First-principles data

compound  system  method  remark  standard ΔG at 25 °C [kJ/mol]
aqueous-phase transformation of the distorted octahedral complex [CrO2Cl2(H2O)2] into the trigonal bipyramidal complex [CrO2Cl2(H2O)] (both singlets)  atom balance closed with H2O(liq)  LC-ωPBE-D3(BJ)/SMD//B3LYP-D4 with no outer waters  not checked against measurements  -7.1
aqueous conversion of [Sr(OH)(H2O)7]⁺ (distorted square antiprismatic, singlet) to [Sr(OH)(H2O)6]⁺ (pentagonal bipyramidal, singlet)  atom balance closed with H2O(liq)  LC-ωPBE-D3(BJ)/SMD//B3LYP-D4 with no outer waters  not checked against measurements  3.8
the aqueous conversion of [Y(C5H7O2)(H2O)6]²⁺ (dodecahedral, singlet, ligand bound by 2 carbonyl O) to [Y(C5H7O2)(H2O)7]²⁺ (tricapped trigonal prismatic, singlet, ligand bound by 2 carbonyl O)  balanced by liquid water; ligand, in any protonation state: acetylacetonate  PBE0-D3(BJ)/SMD//B3LYP-D4 with no outer waters  not checked against measurements  18.2
aqueous conversion of [Cu(CH3O3S)(H2O)3] (roughly tetrahedral, singlet, ligand bound by 1 sulfuryl O) to [Cu(CH3O3S)(H2O)2] (T-shaped, singlet, ligand bound by 1 sulfuryl O)  balanced by liquid water; ligand, in any protonation state: methanesulfonate  ωB97M-V/SMD//B3LYP-D4 with no outer waters  not checked against measurements  -8.4
aqueous conversion of [Cu(C2H3O2)2(H2O)3] (square pyramidal, doublet, ligand bound by 2 carboxyl O) to [Cu(C2H3O2)2(H2O)2] (square pyramidal, doublet, ligand bound by 3 carboxyl O)  balanced by liquid water; ligand, in any protonation state: acetate  PBE0-D3(BJ)/SMD//B3LYP-D4 with no outer waters  not checked against measurements  -1.0
the aqueous conversion of [Ni(C6H6NO6)(H2O)2]⁻ (octahedral, triplet, ligand bound by 1 amine N and 3 carboxyl O) to [Ni(C6H6NO6)(H2O)]⁻ (square pyramidal, triplet, ligand bound by 1 amine N and 3 carboxyl O)  balanced by liquid water; ligand, in any protonation state: nitrilotriacetate  r2SCAN-D4/SMD//B3LYP-D4 with no outer waters  not checked against measurements  20.3
the aqueous conversion of [Sn(C6H5N3)(OH)(H2O)2]⁺ (distorted seesaw, singlet, ligand bound by 1 ring N, protonated at ring N) to [Sn(C6H5N3)(OH)(H2O)]⁺ (trigonal pyramidal, singlet, ligand bound by 1 ring N, protonated at ring N)  balanced by liquid water; ligand, in any protonation state: benzotriazole  PBE0-D3(BJ)/SMD//B3LYP-D4 with no outer waters  not checked against measurements  -10.4
aqueous conversion of [Ce(C2O4)2(H2O)4]⁻ (dodecahedral, doublet, ligand bound by 4 carboxyl O) to [Ce(C2O4)2(H2O)2]⁻ (trigonal prismatic, doublet, ligand bound by 4 carboxyl O)  balanced by liquid water; ligand, in any protonation state: oxalate  PBE0-D3(BJ)/SMD//B3LYP-D4 with no outer waters  not checked against measurements  -0.5
aqueous conversion of [NbO(C3H2O4)(OH)2(H2O)]⁻ (distorted octahedral, singlet, ligand bound by 2 carboxyl O) to [NbO(C3H2O4)(OH)2]⁻ (square pyramidal, singlet, ligand bound by 2 carboxyl O)  balanced by liquid water; ligand, in any protonation state: malonate  LC-ωPBE-D3(BJ)/SMD//B3LYP-D4 with no outer waters  not checked against measurements  2.8
aqueous conversion of [Y(C2H5O7P2)(OH)(H2O)6]⁻ (dodecahedral, singlet, ligand bound by 1 phosphoryl O, protonated at alcohol O and phosphoryl O) to [Y(C2H5O7P2)(OH)(H2O)5]⁻ (square antiprismatic, singlet, ligand bound by 2 phosphoryl O, protonated at alcohol O and phosphoryl O)  balanced by liquid water; ligand, in any protonation state: 1-hydroxyethane-1,1-diphosphonate  PBE0-D3(BJ)/SMD//B3LYP-D4 with no outer waters  not checked against measurements  -8.7
the aqueous conversion of [Ce(SO4)2(H2O)6]⁻ (capped square antiprismatic, doublet, ligand bound by 3 sulfuryl O) to [Ce(SO4)2(H2O)7]⁻ (tricapped trigonal prismatic, doublet, ligand bound by 2 sulfuryl O)  balanced by liquid water; ligand, in any protonation state: sulfate  ωB97M-V/SMD//B3LYP-D4 with 12 explicit outer waters and a learned potential's vibrations  not checked against measurements; unsure by about 10 kJ/mol  0.0
aqueous conversion of [Ru(C6H4O2)2(H2O)2]⁻ (octahedral, doublet, ligand bound by 4 phenolic O) to [Ru(C6H4O2)2]⁻ (square planar, quartet, ligand bound by 4 phenolic O)  balanced by liquid water; ligand, in any protonation state: catecholate  LC-ωPBE-D3(BJ)/SMD//B3LYP-D4 with no outer waters  not checked against measurements  18.0
aqueous-phase transformation of the distorted octahedral complex [RuOF3(OH)(H2O)] into the trigonal bipyramidal complex [RuOF3(OH)] (both singlets)  atom balance closed with H2O(liq)  ωB97M-V/SMD//B3LYP-D4 with no outer waters  not checked against measurements  -4.3
aqueous conversion of [VO2Cl2]⁻ (tetrahedral, singlet) to [VO2Cl2(H2O)2]⁻ (octahedral, singlet)  atom balance closed with H2O(liq)  PBE0-D3(BJ)/SMD//B3LYP-D4 with no outer waters  not checked against measurements  44.6
aqueous conversion of [Cu(H2P2O7)(H2O)5] (octahedral, doublet, ligand bound by 1 phosphoryl O, protonated at phosphoryl O ×2) to [Cu(H2P2O7)(H2O)4] (square pyramidal, doublet, ligand bound by 1 phosphoryl O, protonated at phosphoryl O ×2)  balanced by liquid water; ligand, in any protonation state: pyrophosphate  LC-ωPBE-D3(BJ)/SMD//B3LYP-D4 with no outer waters  not checked against measurements  -3.8
aqueous conversion of [Ga(C6H5O7)(H2O)3] (octahedral, singlet, ligand bound by 1 alcohol O and 2 carboxyl O, protonated at carboxyl O) to [Ga(C6H6O7)(OH)(H2O)] (trigonal bipyramidal, singlet, ligand bound by 1 alcohol OH and 2 carboxyl O, protonated at carboxyl O and coordinated alcohol O)  balanced by liquid water; ligand, in any protonation state: citrate  ωB97M-V/SMD//B3LYP-D4 with no outer waters  not checked against measurements  20.4
the aqueous conversion of [Au(C3H3O4)(OH)(H2O)2]⁺ (square planar, singlet, ligand bound by 1 carboxyl O, protonated at carboxyl O) to [Au(C3H2O4)(H2O)2]⁺ (square planar, singlet, ligand bound by 2 carboxyl O)  balanced by liquid water; ligand, in any protonation state: malonate  ωB97M-V/SMD//B3LYP-D4 with no outer waters  not checked against measurements  1.7
the aqueous conversion of [Zr(NO3)(OH)(H2O)5]²⁺ (dodecahedral, singlet, ligand bound by 2 O) to [Zr(NO3)(OH)(H2O)6]²⁺ (dodecahedral, singlet, ligand bound by 1 O)  balanced by liquid water; ligand, in any protonation state: nitrate  PBE0-D3(BJ)/SMD//B3LYP-D4 with no outer waters  not checked against measurements  16.1
the aqueous conversion of [Fe(C2H3O2)(H2O)5]²⁺ (octahedral, sextet, ligand bound by 1 carboxyl O) to [Fe(C2H3O2)(H2O)4]²⁺ (octahedral, sextet, ligand bound by 2 carboxyl O)  balanced by liquid water; ligand, in any protonation state: acetate  r2SCAN-D4/SMD//B3LYP-D4 with no outer waters  not checked against measurements  14.5
aqueous conversion of [MoO2F2(OH)]⁻ (distorted trigonal bipyramidal, singlet) to [MoO2F2(OH)(H2O)]⁻ (octahedral, singlet)  atom balance closed with H2O(liq)  ωB97M-V/SMD//B3LYP-D4 with no outer waters  not checked against measurements  3.6
aqueous conversion of [Pb(C2H2N3)(H2O)3]⁺ (distorted seesaw, singlet, ligand bound by 1 ring N) to [Pb(C2H3N3)(OH)(H2O)]⁺ (trigonal pyramidal, singlet, ligand bound by 1 ring N, protonated at ring N)  balanced by liquid water; ligand, in any protonation state: 1,2,4-triazole  PBE0-D3(BJ)/SMD//B3LYP-D4 with no outer waters  not checked against measurements  5.8
aqueous conversion of [TiOF4]²⁻ (square pyramidal, singlet) to [TiF4(OH)2]²⁻ (octahedral, singlet)  atom balance closed with H2O(liq)  ωB97M-V/SMD//B3LYP-D4 with 12 explicit outer waters and a learned potential's vibrations  not checked against measurements; unsure by about 10 kJ/mol  19.0
aqueous conversion of [Sr(C2H6O7P2)(H2O)5] (square antiprismatic, singlet, ligand bound by 1 alcohol OH and 2 phosphoryl O, protonated at coordinated alcohol O and phosphoryl O ×2) to [Sr(C2H6O7P2)(H2O)6] (dodecahedral, singlet, ligand bound by 1 alcohol OH and 1 phosphoryl O, protonated at coordinated alcohol O and phosphoryl O ×2)  balanced by liquid water; ligand, in any protonation state: 1-hydroxyethane-1,1-diphosphonate  LC-ωPBE-D3(BJ)/SMD//B3LYP-D4 with no outer waters  not checked against measurements  21.1
aqueous conversion of [VO2(C2O4)(H2O)]⁻ (distorted trigonal bipyramidal, singlet, ligand bound by 2 carboxyl O) to [VO2(C2O4)(H2O)2]⁻ (octahedral, singlet, ligand bound by 2 carboxyl O)  balanced by liquid water; ligand, in any protonation state: oxalate  LC-ωPBE-D3(BJ)/SMD//B3LYP-D4 with no outer waters  not checked against measurements  23.9